Computed values

At the r²SCAN level, PbGe2Se2Te [P3m1] shows a crystal density of 6.511 g/cm³, a ⟨d<sub>NN</sub>⟩ of 2.803 Å, an a-axis length of 4.145 Å, a lattice parameter c of 10.93 Å and a mean distance between the germanium site and the 6 closest atoms of 2.937 Å. At the HSE06 level, K<sub>2</sub>Al<sub>2</sub>S<sub>3</sub>Te [C2, #5] shows a crystal density of 2.609 g/cm³, a ⟨d<sub>NN</sub>⟩ of 2.507 Å, an a-axis length of 11.24 Å, a b-axis length of 6.868 Å, a lattice parameter c of 7.175 Å and an angle between the a and c axes of the conventional cell of 125.1 °.